monoclinic C₄H₈ErNO₈ (P2₁, no. 4)
functional: r2SCAN+rVV10
elastic tensor component C11: 93.3 GPa
elastic tensor component C12: 28.3 GPa
elastic tensor component C13: 33.4 GPa
elastic tensor component C22: 50.5 GPa
elastic tensor component C23: 29.9 GPa
elastic tensor component C33: 68.4 GPa